Simulation summary

Q: What does HSE06 with spin–orbit coupling give for holes in Ag2CuAsO4 [P1]?
A: The largest ratio of power factor to scattering time at room temperature is 11 ×10¹⁰ W/(m K² s), the largest ratio of power factor to scattering time at 600 K is 22 ×10¹⁰ W/(m K² s) and the largest ratio of power factor to scattering time at 900 K is 26 ×10¹⁰ W/(m K² s).